| formula | space group | case | method | remark | substitution energy [eV] |
|---|---|---|---|---|---|
| LaGe5 | #71 | Al atom occupying a Ge lattice site (10-fold site), 1/20 substitution | DFT-PBEsol | - | 0.0 |
| Al2S2ClBr | #8 | N atom occupying a S lattice site (site 2 of 2), 1/12 substitution | HSE06+D3(BJ) | doubtful: it includes the strain energy of another functional's geometry | 2.5 |
| InGa2Al5P8 | #6 | B atom occupying an Al lattice site (site 3 of 5), 1/10 substitution | DFT-r2SCAN | - | 2.0 |
| Cs2SnCl2At2 | I4/mmm | F substituting for Cl, 1 in 10 | DFT (LDA) | - | -1.4 |